[harmonic transition-state theory on RPBE//rev-vdW-DF2] the reaction BN(C(CH3)(NCH3))(CH3)* → Me-amd* + B* on Ir(111), Me-amd: N,N'-dimethylacetamidinate: log10 of the forward rate constant in s⁻¹ at 200 °C = -6.1, log10 of the forward rate constant in s⁻¹ at 300 °C = -2.8, log10 of the forward rate constant in s⁻¹ at 400 °C = -0.5, log10 of the site-normalized backward rate constant in s⁻¹ at unit coverages, 300 °C = 6.7
[harmonic transition-state theory on r2SCAN+rVV10//rev-vdW-DF2] CCCHCHCHCO(ads) → CCHCHCHCC(ads) + O(ads) on the Cu(111) surface (remark: the same calculation in rev-vdW-DF2 missed its lab check on barriers): log10 of the forward rate constant in s⁻¹ at 200 °C = 2.4, log10 of the forward rate constant in s⁻¹ at 300 °C = 3.8, log10 of the forward rate constant in s⁻¹ at 400 °C = 4.8, log10 of the site-normalized backward rate constant in s⁻¹ at unit coverages, 300 °C = 4.0
[harmonic transition-state theory on rev-vdW-DF2] CH2CHCHC(ads) → CHCHCHC(ads) + H(ads) on the Rh(211) surface (remark: this method missed its lab check on barriers): log10 of the forward rate constant in s⁻¹ at 200 °C = 8.2, log10 of the forward rate constant in s⁻¹ at 300 °C = 9.0, log10 of the forward rate constant in s⁻¹ at 400 °C = 9.6, log10 of the site-normalized backward rate constant in s⁻¹ at unit coverages, 300 °C = 7.7
[harmonic transition-state theory on r2SCAN+rVV10//rev-vdW-DF2] dissociation of adsorbed AlClI3 into adsorbed AlI3 and an adsorbed Cl atom on Al-terminated γ-TiAl(110) (remark: the same calculation in rev-vdW-DF2 missed its lab check on barriers; a bond is so stretched that an adsorbate may be little more than its pieces; the saddle has no imaginary mode on a rigid slab; the slab's lower magnetic state isn't used; a reactant or product has no intact minimum; further bonds break past the saddle): log10 of the forward rate constant in s⁻¹ at 200 °C = 11.8, log10 of the forward rate constant in s⁻¹ at 300 °C = 11.8, log10 of the forward rate constant in s⁻¹ at 400 °C = 11.9
[harmonic transition-state theory on optB88-vdW//rev-vdW-DF2] bond scission in SiCl2F* yielding SiClF* + Cl* on hexagonal MoSi2(10-11) terminated by Si atoms (remark: the same calculation in rev-vdW-DF2 missed its lab check on barriers; the saddle has no imaginary mode on a rigid slab): log10 of the forward rate constant in s⁻¹ at 200 °C = 11.2, log10 of the forward rate constant in s⁻¹ at 300 °C = 11.4, log10 of the forward rate constant in s⁻¹ at 400 °C = 11.6, log10 of the site-normalized backward rate constant in s⁻¹ at unit coverages, 300 °C = 6.0
[harmonic transition-state theory on optB88-vdW//rev-vdW-DF2] reaction SiCH3* → CH3* + Si* on Ru/Si-terminated CsCl-type RuSi(110) (remark: the same calculation in rev-vdW-DF2 missed its lab check on barriers): log10 of the forward rate constant in s⁻¹ at 200 °C = -2.8, log10 of the forward rate constant in s⁻¹ at 300 °C = -0.2, log10 of the forward rate constant in s⁻¹ at 400 °C = 1.6, log10 of the site-normalized backward rate constant in s⁻¹ at unit coverages, 300 °C = 8.2
[harmonic transition-state theory on r2SCAN+rVV10//rev-vdW-DF2] dissociation of adsorbed CNH2 into adsorbed CNH and an adsorbed H atom on Si-terminated MnP-type RhSi(011) (axes b < a < c) (remark: the same calculation in rev-vdW-DF2 missed its lab check on barriers): log10 of the forward rate constant in s⁻¹ at 200 °C = 3.0, log10 of the forward rate constant in s⁻¹ at 300 °C = 4.8, log10 of the forward rate constant in s⁻¹ at 400 °C = 6.0, log10 of the site-normalized backward rate constant in s⁻¹ at unit coverages, 300 °C = 4.3
[harmonic transition-state theory on RPBE//rev-vdW-DF2] reaction Ru(acac)2(CO)2* + O* → Ru(acac)(CO)2* + CH3C(O)2CHC(CH3)O* on Ru(0001), acac: acetylacetonate (remark: only an estimate, as no saddle converged): log10 of the site-normalized forward rate constant in s⁻¹ at unit coverages, 200 °C = 5.0, log10 of the site-normalized forward rate constant in s⁻¹ at unit coverages, 300 °C = 6.6, log10 of the site-normalized forward rate constant in s⁻¹ at unit coverages, 400 °C = 7.6, log10 of the site-normalized backward rate constant in s⁻¹ at unit coverages, 300 °C = 8.4